{"compound": "Li5NCl2", "space_group": "R-3m", "system": "electron carriers", "method": "r2SCAN with spin–orbit coupling", "Seebeck coefficient at 900 K (doping 1e+18 per cm³) [μV/K]": -652, "Seebeck coefficient at 900 K (doping 1e+19 per cm³) [μV/K]": -454, "Seebeck coefficient at 900 K (doping 1e+20 per cm³) [μV/K]": -262, "Seebeck coefficient at 900 K (doping 1e+21 per cm³) [μV/K]": -102}
{"compound": "Sr4PtO6", "space_group": "R-3c", "system": "p-type carriers", "method": "HSE06 with spin–orbit coupling", "remark": "The holes are so heavy that they may hop rather than move in bands, which the calculation assumes", "Seebeck coefficient at 900 K (doping 1e+18 per cm³) [μV/K]": 808, "Seebeck coefficient at 900 K (doping 1e+19 per cm³) [μV/K]": 610, "Seebeck coefficient at 900 K (doping 1e+20 per cm³) [μV/K]": 411, "Seebeck coefficient at 900 K (doping 1e+21 per cm³) [μV/K]": 210}
{"compound": "KSnSb", "space_group": "P63mc", "system": "holes", "method": "HSE06 with spin–orbit coupling", "Seebeck coefficient at 900 K (doping 1e+18 per cm³) [μV/K]": 71, "Seebeck coefficient at 900 K (doping 1e+19 per cm³) [μV/K]": 310, "Seebeck coefficient at 900 K (doping 1e+20 per cm³) [μV/K]": 156}
{"compound": "zinc blende BeTe", "system": "p-type carriers", "method": "HSE06 with spin–orbit coupling", "Seebeck coefficient at 900 K (doping 1e+18 per cm³) [μV/K]": 590, "Seebeck coefficient at 900 K (doping 1e+19 per cm³) [μV/K]": 393, "Seebeck coefficient at 900 K (doping 1e+20 per cm³) [μV/K]": 207, "Seebeck coefficient at 900 K (doping 1e+21 per cm³) [μV/K]": 78}
{"compound": "BaZnO2", "space_group": "P3121", "system": "p-type carriers", "method": "r2SCAN with spin–orbit coupling", "Seebeck coefficient at 900 K (doping 1e+18 per cm³) [μV/K]": 851, "Seebeck coefficient at 900 K (doping 1e+19 per cm³) [μV/K]": 653, "Seebeck coefficient at 900 K (doping 1e+20 per cm³) [μV/K]": 455, "Seebeck coefficient at 900 K (doping 1e+21 per cm³) [μV/K]": 260}
{"compound": "SrB2S4", "space_group": "R-3", "system": "p-type carriers", "method": "r2SCAN with spin–orbit coupling", "Seebeck coefficient at 900 K (doping 1e+18 per cm³) [μV/K]": 821, "Seebeck coefficient at 900 K (doping 1e+19 per cm³) [μV/K]": 622, "Seebeck coefficient at 900 K (doping 1e+20 per cm³) [μV/K]": 424, "Seebeck coefficient at 900 K (doping 1e+21 per cm³) [μV/K]": 225}
{"compound": "Au7P10I", "space_group": "P-31m", "system": "p-type carriers", "method": "HSE06 with spin–orbit coupling", "Seebeck coefficient at 900 K (doping 1e+18 per cm³) [μV/K]": 126, "Seebeck coefficient at 900 K (doping 1e+19 per cm³) [μV/K]": 486, "Seebeck coefficient at 900 K (doping 1e+20 per cm³) [μV/K]": 305, "Seebeck coefficient at 900 K (doping 1e+21 per cm³) [μV/K]": 108}
{"compound": "Sr4SnO6", "space_group": "R-3c", "system": "electron carriers", "method": "HSE06 with spin–orbit coupling", "Seebeck coefficient at 900 K (doping 1e+18 per cm³) [μV/K]": -505, "Seebeck coefficient at 900 K (doping 1e+19 per cm³) [μV/K]": -309, "Seebeck coefficient at 900 K (doping 1e+20 per cm³) [μV/K]": -133}
{"compound": "Sr4Nb2O9", "space_group": "P63/m", "system": "electron carriers", "method": "HSE06 with spin–orbit coupling", "Seebeck coefficient at 900 K (doping 1e+18 per cm³) [μV/K]": -749, "Seebeck coefficient at 900 K (doping 1e+19 per cm³) [μV/K]": -550, "Seebeck coefficient at 900 K (doping 1e+20 per cm³) [μV/K]": -353, "Seebeck coefficient at 900 K (doping 1e+21 per cm³) [μV/K]": -159}
{"compound": "rhombohedral AgBiSe2", "system": "electron carriers", "method": "HSE06 with spin–orbit coupling", "Seebeck coefficient at 900 K (doping 1e+18 per cm³) [μV/K]": 105, "Seebeck coefficient at 900 K (doping 1e+19 per cm³) [μV/K]": -59, "Seebeck coefficient at 900 K (doping 1e+20 per cm³) [μV/K]": -184, "Seebeck coefficient at 900 K (doping 1e+21 per cm³) [μV/K]": -95}
{"compound": "La2BiInO7", "space_group": "Imma", "system": "electron carriers", "method": "r2SCAN with spin–orbit coupling", "Seebeck coefficient at 900 K (doping 1e+18 per cm³) [μV/K]": -539, "Seebeck coefficient at 900 K (doping 1e+19 per cm³) [μV/K]": -343, "Seebeck coefficient at 900 K (doping 1e+20 per cm³) [μV/K]": -162}
{"compound": "cotunnite-type CaH2", "system": "electron carriers", "method": "HSE06 with spin–orbit coupling", "Seebeck coefficient at 900 K (doping 1e+18 per cm³) [μV/K]": -714, "Seebeck coefficient at 900 K (doping 1e+19 per cm³) [μV/K]": -516, "Seebeck coefficient at 900 K (doping 1e+20 per cm³) [μV/K]": -320, "Seebeck coefficient at 900 K (doping 1e+21 per cm³) [μV/K]": -142}
{"compound": "AgP15", "space_group": "P-1", "system": "p-type carriers", "method": "r2SCAN with spin–orbit coupling", "remark": "The undoped crystal's own electrons and holes change the coefficient by 10 μV/K or more up to 10¹⁸ per cm³ at 900 K, and the second set's often at heavier doping and lower temperature too. Those values hang on the gap, and on giving electrons and holes the same relaxation time. r2SCAN usually makes a gap too narrow. HSE06 gives these bands a gap of 1.64 eV", "Seebeck coefficient at 900 K (doping 1e+18 per cm³) [μV/K]": 640, "Seebeck coefficient at 900 K (doping 1e+19 per cm³) [μV/K]": 487, "Seebeck coefficient at 900 K (doping 1e+20 per cm³) [μV/K]": 289, "Seebeck coefficient at 900 K (doping 1e+21 per cm³) [μV/K]": 89}
{"compound": "InBF4", "space_group": "Pnma", "system": "p-type carriers", "method": "HSE06 with spin–orbit coupling", "remark": "The holes are so heavy that they may hop rather than move in bands, which the calculation assumes", "Seebeck coefficient at 900 K (doping 1e+18 per cm³) [μV/K]": 891, "Seebeck coefficient at 900 K (doping 1e+19 per cm³) [μV/K]": 692, "Seebeck coefficient at 900 K (doping 1e+20 per cm³) [μV/K]": 494, "Seebeck coefficient at 900 K (doping 1e+21 per cm³) [μV/K]": 294}
{"compound": "BeGeN2", "space_group": "Pna21", "system": "electron carriers", "method": "r2SCAN with spin–orbit coupling", "Seebeck coefficient at 900 K (doping 1e+18 per cm³) [μV/K]": -510, "Seebeck coefficient at 900 K (doping 1e+19 per cm³) [μV/K]": -314, "Seebeck coefficient at 900 K (doping 1e+20 per cm³) [μV/K]": -140}
{"compound": "MgPdTeO6", "space_group": "P-31c", "system": "p-type carriers", "method": "r2SCAN with spin–orbit coupling", "Seebeck coefficient at 900 K (doping 1e+18 per cm³) [μV/K]": 850, "Seebeck coefficient at 900 K (doping 1e+19 per cm³) [μV/K]": 652, "Seebeck coefficient at 900 K (doping 1e+20 per cm³) [μV/K]": 453, "Seebeck coefficient at 900 K (doping 1e+21 per cm³) [μV/K]": 253}
{"compound": "ZnC4N6", "space_group": "Pnma", "system": "electron carriers", "method": "HSE06 with spin–orbit coupling", "Seebeck coefficient at 900 K (doping 1e+18 per cm³) [μV/K]": -764, "Seebeck coefficient at 900 K (doping 1e+19 per cm³) [μV/K]": -565, "Seebeck coefficient at 900 K (doping 1e+20 per cm³) [μV/K]": -368, "Seebeck coefficient at 900 K (doping 1e+21 per cm³) [μV/K]": -177}
{"compound": "Zr2TiSnO8", "space_group": "P2", "system": "electron carriers", "method": "r2SCAN with spin–orbit coupling", "Seebeck coefficient at 900 K (doping 1e+18 per cm³) [μV/K]": -797, "Seebeck coefficient at 900 K (doping 1e+19 per cm³) [μV/K]": -598, "Seebeck coefficient at 900 K (doping 1e+20 per cm³) [μV/K]": -400, "Seebeck coefficient at 900 K (doping 1e+21 per cm³) [μV/K]": -200}
{"compound": "CoB", "space_group": "Pnma", "system": "electron carriers", "method": "r2SCAN with spin–orbit coupling", "remark": "The undoped crystal's own electrons and holes change the coefficient by 10 μV/K or more up to 10²⁰ per cm³ at 300 K, up to 10²¹ at 600 K and up to 10²¹ at 900 K, and the second set's often at heavier doping and lower temperature too. Those values, of which some even have their sign reversed, hang on the overlap, and on giving electrons and holes the same relaxation time. r2SCAN can close a real gap. HSE06 gives these bands a gap of 0.11 eV", "Seebeck coefficient at 900 K (doping 1e+18 per cm³) [μV/K]": -26, "Seebeck coefficient at 900 K (doping 1e+19 per cm³) [μV/K]": -27, "Seebeck coefficient at 900 K (doping 1e+20 per cm³) [μV/K]": -32, "Seebeck coefficient at 900 K (doping 1e+21 per cm³) [μV/K]": -73}
{"compound": "Sr2BN2Cl", "space_group": "Pnma", "system": "electron carriers", "method": "r2SCAN with spin–orbit coupling", "Seebeck coefficient at 900 K (doping 1e+18 per cm³) [μV/K]": -529, "Seebeck coefficient at 900 K (doping 1e+19 per cm³) [μV/K]": -333, "Seebeck coefficient at 900 K (doping 1e+20 per cm³) [μV/K]": -153}
{"compound": "CaTi5O11", "space_group": "Pnma", "system": "holes", "method": "r2SCAN with spin–orbit coupling", "remark": "The holes are so heavy that they may hop rather than move in bands, which the calculation assumes", "Seebeck coefficient at 900 K (doping 1e+18 per cm³) [μV/K]": 820, "Seebeck coefficient at 900 K (doping 1e+19 per cm³) [μV/K]": 622, "Seebeck coefficient at 900 K (doping 1e+20 per cm³) [μV/K]": 424, "Seebeck coefficient at 900 K (doping 1e+21 per cm³) [μV/K]": 224}
{"compound": "Na2HgPb", "space_group": "F-43m", "system": "p-type carriers", "method": "r2SCAN with spin–orbit coupling", "remark": "The undoped crystal's own electrons and holes change the coefficient by 10 μV/K or more up to 10²⁰ per cm³ at 300 K, up to 10²¹ at 600 K and up to 10²¹ at 900 K, and the second set's often at heavier doping and lower temperature too. Those values, of which some even have their sign reversed, hang on the overlap, and on giving electrons and holes the same relaxation time. r2SCAN can close a real gap. HSE06 gives these bands no gap", "Seebeck coefficient at 900 K (doping 1e+18 per cm³) [μV/K]": -47, "Seebeck coefficient at 900 K (doping 1e+19 per cm³) [μV/K]": -47, "Seebeck coefficient at 900 K (doping 1e+20 per cm³) [μV/K]": -43, "Seebeck coefficient at 900 K (doping 1e+21 per cm³) [μV/K]": 20}
{"compound": "HgGeSe", "space_group": "P3m1", "system": "electron carriers", "method": "r2SCAN with spin–orbit coupling", "remark": "The undoped crystal's own electrons and holes change the coefficient by 10 μV/K or more up to 10¹⁹ per cm³ at 300 K, up to 10¹⁹ at 600 K and up to 10²⁰ at 900 K, and the second set's often at heavier doping and lower temperature too. Those values hang on the gap, and on giving electrons and holes the same relaxation time. r2SCAN usually makes a gap too narrow. HSE06 gives these bands a gap of 0.20 eV", "Seebeck coefficient at 900 K (doping 1e+18 per cm³) [μV/K]": -51, "Seebeck coefficient at 900 K (doping 1e+19 per cm³) [μV/K]": -72, "Seebeck coefficient at 900 K (doping 1e+20 per cm³) [μV/K]": -161, "Seebeck coefficient at 900 K (doping 1e+21 per cm³) [μV/K]": -88}
{"compound": "AgTiVO5", "space_group": "C2/c", "system": "holes", "method": "HSE06 with spin–orbit coupling", "remark": "The holes are so heavy that they may hop rather than move in bands, which the calculation assumes", "Seebeck coefficient at 900 K (doping 1e+18 per cm³) [μV/K]": 814, "Seebeck coefficient at 900 K (doping 1e+19 per cm³) [μV/K]": 615, "Seebeck coefficient at 900 K (doping 1e+20 per cm³) [μV/K]": 417, "Seebeck coefficient at 900 K (doping 1e+21 per cm³) [μV/K]": 215}